DFT results

| formula | case | method | CBM depth below vacuum [eV] |
|---|---|---|---|
| hafnium zirconium titanium sulfide Hf2ZrTi2S10 | ultrathin sheet | revPBE | 5.39 |